First-principles data

With r2SCAN, we obtain for Ba₃Hf₄O₂₁Ta₄ (P3c1) a shear modulus μ of 74 GPa and a Young's modulus of elasticity of 188 GPa.

With r²SCAN0, we obtain for ScSe2 (C2/m) a theoretical bandgap energy of 1.79 eV.

Calculations on F₆GeO₁₈S₈Se₂ (P1̄) with r²SCAN+D4 yield a density of 2.72 g cm⁻³ and a decomposition energy (negative if stable) of -5 meV/atom.

With r2SCAN, we obtain for AlAs₄BMgSi (I4̄) (temperature: 300) a κL along the highest-κ direction at room temperature (r2SCAN, BTE) of 37.30 W/(m K), a lattice contribution to the thermal conductivity at room temperature (directional average, single isotope per element, r2SCAN + BTE) of 36.27 W/(m K), a relative weight of four-phonon processes in the scattering of heat-conducting phonons at room temperature (r2SCAN Boltzmann transport) of 7.0 %, a r2SCAN BTE mean free path Λ50 at 50% thermal conductivity accumulation at room temperature of 299.0 nm, a lattice thermal conductivity along the a axis at room temperature from the Boltzmann transport equation with r2SCAN of 37.30 W/(m K) and a κ_lat,b (300 K, BTE, r2SCAN) of 37.30 W/(m K).